Calculated properties

compound	space group	case	theory	remark	result
Si (elemental silicon)	-	F<sub>i</sub>-C<sub>Si</sub>, charge +1, C1 but nearly Cs symmetry, local vibrational mode: the 3rd highest of 4, mainly a stretch of Si-F	r²SCAN	-	harmonic isotopic shift Δν relative to ¹²C on ¹³C labeling of the defect's C atom -2.2 cm^-1; Δω<sub>harm</sub> (²⁸Si→³⁰Si, one Si at 1.73 Å from defect F) -4.3 cm^-1
alpha-quartz silicon(IV) oxide	P3<sub>2</sub>21, No. 154	Ga<sub>Si</sub>-C<sub>Si</sub>, charge -1, C1 symmetry, local vibrational mode: the 4th highest of 5, in a phonon gap	r²SCAN	its lab check passed, but had no case like this	harmonic isotopic shift Δν relative to ¹²C on ¹³C labeling of the defect's C atom -6.6 cm^-1